Within PET-MAD, on structures that it relaxed and DFT didn't, the (110) surface of FeCoAlSi in F-43m (remark: on (110), O next to Al and Fe, H to Al, Co and Fe) is found to have a MLIP energy of adjacent coadsorbed H₂O fragments (MLIP-relaxed structures) of -0.93 eV.
Within PET-MAD, on structures that it relaxed and DFT didn't, a (001)-oriented orthorhombic Sc₃SiB₆ surface in #51 (remark: on (001), next to Si) is found to have a MLIP energy of adjacent coadsorbed H₂O fragments (MLIP-relaxed structures) of -1.12 eV.
a (001)-oriented monoclinic InVO₂ surface in #12 was studied in PET-MAD, on structures that it relaxed and DFT didn't (remark: on (001), next to In), where its MLIP energy of adjacent coadsorbed H₂O fragments (MLIP-relaxed structures) equals 0.55 eV.
a (111)-oriented tetragonal Ni₈Pt₈B surface in #139 was studied in PET-MAD, on structures that it relaxed and DFT didn't (remark: on the B side of (111), O next to B, H to Ni and Pt), where its MLIP energy of adjacent coadsorbed H₂O fragments (MLIP-relaxed structures) equals -1.71 eV.
a (101)-oriented anatase-type ZrO₂ surface in #141 was studied in PET-MAD, on structures that it relaxed and DFT didn't (remark: on (101), O next to Zr, H to O), where its MLIP energy of adjacent coadsorbed H₂O fragments (MLIP-relaxed structures) equals -0.81 eV.
Within PET-MAD, on structures that it relaxed and DFT didn't, a (112̄)-oriented monoclinic CuPt₂O₃ surface in #10 (remark: on (11−2), O next to Pt, H to O) is found to have a MLIP energy of adjacent coadsorbed H₂O fragments (MLIP-relaxed structures) of -0.94 eV.